formula; symmetry; case; functional; remark; result
SrPtSb; P-6m2; (11-20) surface, 4.5 Å film; rev-vdW-DF2; -; work function φ 3.82 eV
YAgS2; P-421m; -; SevenNet-0 (machine-learned potential); -; cell volume per atom 22.3 Å3/atom
HfB; Cmcm; (100) surface, 10.5 Å film; HSEsol; doubtful: it includes the strain energy of another functional's geometry; surface energy per unit area 3.23 J m-2
tetragonal Ti₄Cu₃Al; P4mm, no. 99; neutral titanium vacancy (site 3 of 4), 32-atom host supercell; r2SCAN; -; near-Fermi-level density of states (DOS, window half-width ≈ 0.4 eV) 0.613 states/eV per atom
Pb4SSeTe2; Cm; (010) surface, 6.6 Å film; sX-LDA; -; VBM depth below vacuum 4.85 eV
monoclinic ZrMo₃Hf₂Ta₂C₄N₄; C2/m, no. 12; -; PBEsol; -; formation energy -0.83 eV per atom
tetragonal InAl₄PSb₄(100); I4̄, no. 82; slab thickness = 14.4 Å; WC; -; VBM depth below vacuum 4.84 eV
tetragonal La₂RuAgC; P4/mmm, no. 123; magnesium substituting for silver, on 1 of 6 sublattice sites; PET-MAD-S 1.6 (machine-learned potential); -; energy of substitution 0.39 eV
Mg2Hf2Pt3; R3m; Ag substituting for Mg (13-fold site), 1 in 8; r2SCAN; -; "unit-cell edge length a 4.522 Å; unit-cell parameter c 21.97 Å; average of the 13 shortest interatomic distances from the doping site 2.993 Å; ΔV_atom/V_atom 0.209 %"
Sc₅NiAg₄; -; (110)-oriented slab, film thickness ~9 Å, plane indexed on the ordered lattice; PBEsol; -; near-Fermi-level density of states (DOS, window half-width ≈ 0.2 eV) 0.984 states/eV per atom
orthorhombic Ca₃Ag₆SnSi₅; Fmm2, no. 42; -; PET-MAD-S 1.6 (machine-learned potential); -; cell volume per atom 20.0 Å3/atom
monoclinic VMoNbS₆; Cm, no. 8; 2D form, thickness 1 layer; rVV10; doubtful: the gap is so narrow that the bands may be crossed or inverted; calculated E_g 0.03 eV
tetragonal Cr₄PtRh₁₁; I4/mmm, no. 139; -; r2SCAN+SOC; -; "near-Fermi-level density of states (DOS, window half-width ≈ 0.4 eV) 1.010 states/eV per atom; largest local magnetic moment (spin contribution) 2.897 Bohr magnetons; max. abs. orbital moment on a single atom 0.069 Bohr magnetons"
K2ZnTe2; C2/c; neutral Zn vacancy, 30-atom cell, from the pure elements; PBEsol; -; defect formation energy 2.59 eV
rhombohedral SnGe₄S₄Te; R3m, no. 160; -; TM; doubtful: it includes the strain energy of another functional's geometry; formation energy -0.24 eV per atom
Te; P212121; Bi substituting for Te (site 2 of 4), 1 in 32; r2SCAN; -; energy of substitution 0.37 eV
RhCo; P3m1; -; PBEsol; -; "near-Fermi-level density of states (DOS, window half-width ≈ 0.4 eV) 1.274 states/eV per atom; spin polarization P close to the Fermi level -12.67 %; largest local magnetic moment (spin contribution) 1.888 Bohr magnetons"
Co3Zn; P-6m2; Ni substituting for Co (next to 12 Co), 16.7% Ni; r2SCAN; -; "unit-cell edge length a 2.520 Å; unit-cell parameter c 8.224 Å; average of the 12 shortest interatomic distances from the doping site 2.484 Å; ΔV_atom/V_atom -0.267 %"
orthorhombic CsNa₂H₂F(010); Immm, no. 71; slab thickness = 6.9 Å; HSE06; -; calculated direct band gap 4.054 eV
orthorhombic Y₄Pd₃Cu; Pmm2, no. 25; strontium substituting for yttrium (next to 7 Pd), on 1 of 16 sublattice sites; BEEF-vdW; -; near-Fermi-level density of states (DOS, window half-width ≈ 0.4 eV) 0.699 states/eV per atom
orthorhombic Sc₃Cu(010); Pnma, no. 62; slab thickness = 4.3 Å; PET-OMat-S+D3(BJ) (machine-learned potential); doubtful; surface energy per unit area 1.76 J m-2
MgC2; P42/mnm; Bi substituting for Mg, 1 in 16; PBEsol; -; energy of substitution 4.56 eV
tetragonal Ni₃Ge(100); I4/mmm, no. 139; slab thickness = 3.6 Å; PBEsol; -; work function φ 4.83 eV
orthorhombic Ba₂SrTi₂O₇; Cmmm, no. 65; -; r2SCAN; doubtful; hole effective mass (harmonic mean over directions) 1.386 m₀